Calculated properties

cesium rubidium indium bromide (CsRbIn₂Br₆) (Cm, No. 8) was studied in PBEsol+D3 (remark: doubtful: it includes the strain energy of another functional's geometry), where its CsInBr₃–RbInBr₃ mixing energy (Imm2 endmembers as reference) equals -4.766 meV atom⁻¹.